Calculated properties

## 4H-SiC (P63mc), F on C's site next to vanadium (V, which isn't a vacancy) on Si's site, 4H polytype, charge 0, spin 1, on the hexagonal site of Si and the quasi-cubic site of C, about Cs symmetry, nucleus: V with 1 F at 1.95 Å and 3 C at 1.99 to 2.01 Å, part of the defect and with the most spin
DD-PBE0 on HSE06 geometries results
remark: not checked against measurements
vanadium-51 quadrupolar coupling C_Q: -4.88 MHz

## NiSi(010) (clean surface, Pnma indexing, b = shortest axis), intact adsorbed Sn(NMe2)4, adsorbed at a surface density of 0.44 × 10¹⁴ per cm²
r2SCAN on r2SCAN+rVV10 geometries results
remark: the thin slab distorts; the surface is metastable, as it has a lower form; at best metastable, as a reacted form is lower
post-adsorption work function φ: 4.40 eV

## baddeleyite-type HfO2, Ca-C pair (Ca_Hf–C_O), charge -1, spin 1/2, on the O site with 3 Hf at a mean 2.08 Å, about C1 symmetry, nucleus: Ca with 6 O at 2.20 to 2.41 Å, part of the defect, 2.93 Å from the atom with the most spin
r2SCAN on HSE06 geometries results
remark: the isotropic part lacks core polarization
⁴³Ca Fermi-contact hyperfine constant: 1.02 MHz
anisotropic ⁴³Ca hyperfine constant b (A∥ = a + 2b): -0.06 MHz

## polar orthorhombic Hf0.75Zr0.25O2 with Ti substituting for 6.25% of the cations, zero stress, single Hf23Zr7Ti2O64 SQS, homogeneous polarization switching via Pbcm, O ions crossing the cation planes
GGA-PBEsol results
remark: not checked against measurements
polarisation switching barrier: 145.9 meV per formula unit
end-point energy difference of the switching path (final minus initial) at fixed dopant arrangement: -0.3 meV per formula unit
c-axis spontaneous polarization, half the polarization change on switching: 68.0 μC cm⁻²

## a free-standing (001) film of 6 cation layers cut from monoclinic (P21/c) ZrO2, 2×1 cell, bare, doped with 1 Mg for Zr and 1 O vacancy per 54 Å² cell, dopants in the middle layers
PBEsol on r2SCAN+rVV10 geometries results
remark: not checked against measurements; the doped film is only metastable
solution energy of Mg taking up rock-salt MgO and giving off monoclinic ZrO2: 1.357 eV per Mg
vacuum-level step change abs(ΔE_vac(doped) − ΔE_vac(undoped)): 0.23 eV

## gas-phase MoO2I2 + CH3CH(CH3)OH ⟶ MoO2(CH3CH(CH3)O)I + HI
PBE0-D3(BJ)//ωB97X-D3(BJ) results
remark: the same calculation in ωB97M-V missed its lab check on transition metals' reaction enthalpies
enthalpy change of the reaction at 298 K: 2.5 kJ/mol

## Ta2N (P-3m1), free-standing 1.17 nm thick (01-11) film, 15 atomic layers, both faces Ta-terminated and cut 0.18 Å above the next N layer
PBEsol on rescaled r2SCAN geometries results
remark: not checked against measurements
energy per atom relative to the bulk crystal at 0 K: 0.299 eV/atom
excess energy normalized by the nominal surface area at 0 K: 2.12 J/m^2

## 2H-MoSe2:Sb (P63/mmc, [Sb] = 6.7×10²⁰ cm⁻³, 2.08% of Se sites), neutral dopants periodically arranged in the layered bulk, cell fixed to the undoped r2SCAN+rVV10 one, spin-orbit interaction omitted
TASK on r2SCAN+rVV10 geometries results
remark: the same calculation in HSE06 missed its lab check
computed doping-induced change in the separation of the host-like conduction and valence band edges: -0.057 eV

## non-crystalline In–Ga–Zn oxide with [In]:[Ga]:[Zn] = 2:3:1, O atom (bonded to 1 In and 2 Ga; 3.08 Å from the defect) at an O vacancy holding one H (charge -1; as H on metal; the missing O was bonded to 1 In, 2 Ga and 1 Zn; nearest metals Ga at 1.6 Å, Ga at 1.8 Å, Zn at 2.5 Å, In at 2.8 Å and Ga at 3.3 Å)
r²SCAN results
remark: not checked against measurements; a learned potential made the glass; metals trap two of the electrons, and in HSE06 such forms are almost never as stable as charge +1; without the cell's charged background, about 0.2 eV higher per unit of positive charge; with the core hole its sign may differ
O 1s binding energy shift in the initial-state approximation, relative to the O mean in the pristine film: -0.12 eV
O 1s binding energy shift without final-state effects, relative to the same atom in the absence of the defect: -0.40 eV

## a-InGaO (In:Ga = 3:1), O atom (bonded to 4 In; 3.11 Å from the defect) at interstitial H (charge -1; as H on metal; nearest metals In at 1.8 Å, In at 2.1 Å, In at 2.3 Å, In at 2.8 Å and In at 3.5 Å)
r²SCAN results
remark: not checked against measurements; a learned potential made the glass; usually not the lowest form at this charge; without the cell's charged background, about 0.2 eV higher per unit of positive charge; with the core hole its sign may differ
O 1s binding energy shift in the initial-state approximation, relative to the O mean in the pristine film: 0.18 eV
O 1s binding energy shift without final-state effects, relative to the same atom in the absence of the defect: -0.10 eV

## clean θ-TaN(0001) (Ta-terminated), ordered monolayer of the amine C4H11N (R-NH2 → RNH2*, R = butyl), 3.84 molecules per square nanometre, with 2 in the computational cell
rev-vdW-DF2 results
remark: not checked against measurements; the uncoated surface has a lower, rebuilt form
ΔE_rxn per molecule (vs uncoated surface + gas, negative if favourable): -1.40 eV
monolayer formation energy per unit area from the uncoated surface and the gas (negative if favourable): -5.4 eV/nm²

## α-cristobalite SiO2(101) with a single-silanol density of 4.9 nm⁻², band of the rock of SiH3 bonded to O (2 modes per cell) at the reacting site after the step Hf-O-H* + SiH3(NiPr2) → Hf-O-SiH3* + HNiPr2 (earlier: HfCl4 binds at O-H and loses Cl as HCl, then H2O replaces the grafted group's Cl with OH, releasing HCl (three times)), cell area 1.6 nm²
r2SCAN+rVV10 results
remark: the product may have lower forms
share of the assigned vibration in the band: 78 %

## Ta3N5 (amorphous), reaction Ta-N + HBr → Ta-Br + H-N of one molecule with one Ta-N bond, reacting bond 1.94 Å, picked for a low product, attacked Ta CN(N) = 5, leaving N CN(Ta) = 3, angles to the bond 100°/102°, in the product
r2SCAN+rVV10 results
remark: a learned potential made the glass; other bonds change too; the molecule falls apart with no barrier; the attacked bond doesn't fully break
Bader atomic charge Q of the attacked tantalum centre: 2.61 e
Bader charge on the leaving N atom: -1.48 e
Bader charge on the Br atom of the molecule: -0.60 e
net atomic charge of the transferred H from Bader analysis: 0.46 e

## non-crystalline In–Ga–Zn oxide with [In]:[Ga]:[Zn] = 2:2:1, O atom (of a hydroxyl; neighbours In at 2.09 Å (which has 5 O), In at 2.28 Å (6 O); H at 0.977 Å; 0.98 Å from the defect) at interstitial H (charge +1; as a hydroxyl; nearest metals In at 2.4 Å, In at 2.6 Å, Ga at 2.7 Å, In at 3.1 Å and In at 3.3 Å), 1 eV broadening, energies calibrated against the measured ZnO peak
r2SCAN with half a core hole results
remark: such values missed their lab check; a learned potential made the glass; includes a lasting rearrangement of the glass
O K-edge XANES onset energy at σ = 0.25 Mb: 532.42 eV
E_centroid (O K-edge XAS, 528–548 eV): 539.94 eV
O K-edge XAS peak position (1st of 3 peaks): 538.4 eV
energy of the 2nd of 3 peaks in the O K-edge XANES: 540.6 eV
position of the 3rd of 3 oxygen K-edge X-ray absorption peaks: 546.7 eV

## Ti-doped GaN (P63mc, 2.78% of Ga sites substituted, 1.2×10²¹ cm⁻³), neutral-dopant supercell, cell held at the pristine r2SCAN lattice, mirror-only site symmetry, spin-orbit coupling omitted
LAK on r2SCAN geometries results
remark: not checked against measurements; another form is close in energy, and other methods may prefer it; dopant states pin the Fermi level, so the carrier count is an estimate
VBM shift upon doping, with host-core alignment: -0.060 eV
remaining spectral weight at the top of the valence band: 95 %
atom-projected weight of Ti at the valence band edge E_V: 0.6 %
VBM spin splitting (minority − majority): 0.003 eV
host-core-aligned shift of the conduction band minimum (CBM) with doping: 0.051 eV
spectral weight P_Km(k) of the conduction band edge state: 98 %

## antipolar orthorhombic (Pbca) HfO2 with Sr on 6.25% of the cation sites and compensating vacancies on 3.12% of the O sites, clamped to the polar phase's (001) plane at -2% biaxial strain, in its own lowest orientation, one quasi-random Hf30Sr2O62 cell
LDA results
remark: not checked against measurements
computed energy band gap (counting any defect levels): 4.09 eV

## homogeneous gas reaction in which W(CH3)6 and AlCl3 swap ligands to yield W(CH3)5Cl and Al(CH3)Cl2
CCSD(T)//ωB97X-D3(BJ) results
remark: not checked against measurements
enthalpy change of the reaction at 298 K: -12.4 kJ/mol

## ZrSSe-on-SnSe2 bilayer with the ZrSSe layer ordered S-Zr-Se upward, in the intermediate stacking midway between AbC AcB and AbC BaC, sites labeled bottom to top, uppercase for anions and lowercase for cations, strained to the same lattice parameter
HSE06-D3(BJ) on r2SCAN+rVV10 geometries results
remark: not checked against measurements; sensitive to the layer spacing, which this method didn't relax
relative stacking energy (AbC AcB set to zero): 13.96 meV per unit cell

## extra Ga atom at an interstitial site near the amorphous Al2O3/amorphous InGa3Zn2O8 interface, 6.8 Å into the amorphous InGa3Zn2O8 from interface 1, bonded to 4 O at charge +3, bonded to 1 In + 3 O at charge +1
HSE results
remark: one site in one model; includes a wider rearrangement of the stack; not converged with the cell's size; this method missed its lab check
effective correlation energy U for defect charge q = +2: -2.71 eV

## N_O-H complex near the a-Al2O3/a-InGaZnO4 interface, 0.2 Å deep in a-InGaZnO4, measured from interface 1
HSE results
remark: one site in one model; includes a wider rearrangement of the stack; the passivant doesn't stay bonded at the defect; not checked against measurements
binding energy of H relative to a free H atom (positive if bound), charge state +3 before and after binding: 3.58 eV

## Ti2AlN (P63/mmc), interstitial Be
PBEsol on r2SCAN geometries results
remark: not checked against measurements
heat of solution of Be from bulk beryllium: 1.17 eV

## polar orthorhombic (Pca21) ZrO2 with Ga on 12.5% of the cation sites and compensating vacancies on 3.12% of the O sites, (111) film at +2% biaxial strain, one quasi-random Zr28Ga4O62 cell, lowest unconstrained path found for polarization reversal in 32 formula units
r2SCAN+rVV10 results
remark: not checked against measurements; the polar phase is strongly distorted
polarisation switching barrier: 62.3 meV per formula unit

## RuTi (Pm-3m, No. 221), Li at the Ti position, element-rich limits at μ_i = μ_i(pure element) or where a vacancy formation energy reaches zero, other compounds neglected
r²SCAN results
remark: not checked against measurements; may not be converged with the cell's size
Li impurity formation energy in the Ru-rich limit, referenced to bulk Li: 0.01 eV
Li impurity formation energy in the Ti-rich limit, referenced to bulk Li: 1.71 eV

## amorphous In-Ga oxide (In:Ga = 1:2), Ga atom (bonded to 4 O and 1 H; to 4 O without the defect; 1.89 Å from the defect) at an O vacancy holding one H (charge +1; as H on metal; the missing O was bonded to 3 Ga; nearest metals Ga at 1.9 Å, Ga at 1.9 Å, Ga at 2.6 Å, In at 3.2 Å and Ga at 3.3 Å)
r²SCAN results
remark: not checked against measurements; a learned potential made the glass; without the cell's charged background, about 0.2 eV higher per unit of positive charge; with the core hole its sign may differ
Ga 1s binding energy shift in the initial-state approximation, relative to the Ga mean in the pristine film: 0.02 eV
Ga 1s binding energy shift without final-state effects, relative to the same atom in the absence of the defect: 0.03 eV

## NbCl5 adsorbed on Si-terminated NbSi2(10-12) precovered with 9.8 H per nm², 1.53 nm² cell
r2SCAN+rVV10//rev-vdW-DF2 results
remark: the same calculation in rev-vdW-DF2 missed its lab check on clean surfaces; the surface itself rearranges; the layer rearranges into a higher form than its reference, and a lower one may exist
E_ads (negative if bound): -1.37 eV

## regular hafnium–oxygen bond near the interface of HfO2 on silicon(001), 1.7 Å into the amorphous HfO2 from interface 1, the upper (001) face of Si against HfO2, total charge 0, reaction: among the atoms of Hf-O + H2O, a step that breaks Si-O, Hf-O and O-H and forms Si-O, Si-O and O-H
r2SCAN + transition-state theory with a kT/h prefactor results
remark: one path at one site in one model; a more direct path may be much lower; more than one step, with one saddle converged; not checked against measurements
log₁₀ of the forward reaction rate (s⁻¹) including zero-point energy at 125 °C: -5.9
log₁₀ of the forward reaction rate (s⁻¹) including zero-point energy at 400 °C: 2.0

## Si (Fd-3m, No. 227), silver replacing silicon at the Shockley partial of 30° character, Burgers vector 1/6⟨112⟩, line along ⟨110⟩, glide plane (111), core structure: glide set, with its core atoms paired along the line, one defect per 15.4 Å of line
HSE06 on r2SCAN geometries results
remark: not checked against measurements
ground-state charge of the core-segregated defect with E_F at the middle of the band gap: -1 e
thermodynamically stable defect charge state in bulk, midgap Fermi level: 0.00 e
charge transition level ε(+1/0) at the dislocation core, relative to the bulk VBM: 0.22 eV
charge transition level ε(0/-1) at the dislocation core, relative to the bulk VBM: 0.52 eV
charge transition level ε(+1/0) in the bulk, relative to the VBM: 0.16 eV
charge transition level ε(0/-1) in the bulk, relative to the VBM: 0.78 eV

## Ru(0001) (clean surface), C atom (bonded to H, 2 C and Mo, and to Ru of the surface; C-C 1.43 Å, C-Mo 2.38 Å, C-surface Ru 2.49 Å) of intact adsorbed Mo(C6H6)2, adsorbed at a surface density of 0.99 × 10¹⁴ per cm²
RPBE ΔSCF on r2SCAN+rVV10 geometries results
remark: its lab check passed, but had no case like this; partly dissociated, with a bond stretched by over 18%; at best metastable, as a reacted form is lower
C 1s core-level binding energy relative to E_F (calibrated against one experimental peak): 284.60 eV

## reaction CoCp(CO)2* + O* → Co(CO)2* + cyclo[CH(O)CHCHCHCH]* on Co(0001)
optB88-vdW//rev-vdW-DF2 results
remark: this method puts whole depositions too far uphill
ΔE_rxn (species adsorbed separately): 1.16 eV

## the aqueous cleavage of the In-P bond of In(OH)2(H2O)-PH2 (a cluster model of InP) by OH⁻, 1 further explicit water, etchant at 1 mol/L, an alternative to the lowest path found, hydrolysis
DLPNO-CCSD(T)/CBS//B3LYP-D4 plus ωB97M-V/SMD solvation results
remark: this method missed its lab check; the vibrations don't confirm a saddle; the metal has fewer neighbors than in many solids, so may react far more easily than its film; the metal may hold too few waters; with so few waters the barrier may be far off; ωB97M-V's barriers on metals are below measured ones
Gibbs free energy barrier at 25 °C (largest rise from the reactants or any preceding minimum): 126.0 kJ/mol

## amorphous In-Ga-Zn oxide (In:Ga:Zn = 2:1:3), O atom (neighbours Zn at 1.92 Å (which has 4 O), Zn at 2.02 Å (4 O), In at 2.16 Å (5 O), Zn at 2.16 Å (4 O); 2.25 Å from the defect) at an O vacancy (charge 0; the missing O was bonded to 3 In and 1 Zn; nearest metals In at 1.9 Å, Zn at 2.3 Å, In at 2.4 Å, In at 2.5 Å and Zn at 2.8 Å), 1 eV broadening, energy scale calibrated to ZnO's measured peak
r2SCAN with a full core hole results
remark: not checked against measurements; a learned potential made the glass; it may ionize in a larger cell
peak absorption cross section at the oxygen K edge (1st peak out of 3): 0.85 Mb
absolute height of the 2nd of 3 peaks in the oxygen K-edge absorption spectrum: 0.77 Mb
photoabsorption cross-section σ at the 3rd of 3 O K-edge peaks: 0.99 Mb

## the reaction CH3CHCH* → CH3CCH* + H* on Rh(100)
RPBE//rev-vdW-DF2 results
forward activation barrier from the adsorbed reactant: 0.10 eV